DFT results

crystal; space group; method; result
monoclinic Gd2NiSnO6; P2_1/c, no. 14; r²SCAN; "density 8.05 g/cm³; energy above competing phases 34 meV/atom; cohesive energy 5.97 eV/atom"
tetragonal LiTlO2; I4_1/amd, no. 141; r2SCAN+rVV10; "density 8.59 g/cm³; energy above competing phases 28 meV/atom; cohesive energy 3.71 eV/atom"
monoclinic Fe2OF4·4H2O; C2/m, no. 12; r2SCAN+U+rVV10; density 2.83 g/cm³
Sm2Zn7; Cmcm; GGA-PBE; "density 7.57 g/cm³; energy above competing phases 34 meV/atom; states at Fermi level 0.38 per eV per atom"
cubic TmCuAu6; Fm-3m, no. 225; r²SCAN; "density 16.53 g/cm³; energy above competing phases 151 meV/atom; states at Fermi level 0.27 per eV per atom"
monoclinic NaAg3Fe2O6; C2/m, no. 12; r2SCAN+U; "density 6.10 g/cm³; states at Fermi level 0.251 per eV per atom"
cubic Tc2AlSi; Fm-3m, no. 225; r²SCAN; "density 7.88 g/cm³; energy above competing phases 196 meV/atom; cohesive energy 5.56 eV/atom; states at Fermi level 0.79 per eV per atom"
orthorhombic ZrTi2BC2; Cmcm, no. 63; r²SCAN; "density 5.36 g/cm³; energy above competing phases 90 meV/atom; cohesive energy 6.99 eV/atom; states at Fermi level 0.28 per eV per atom"